DFT results

MgGa2S2Te2 [P1, No. 1]
functional: GGA-PBEsol
shear sound speed (polycrystalline): 1.993 km s⁻¹
Debye temperature from elastic constants: 221.5 K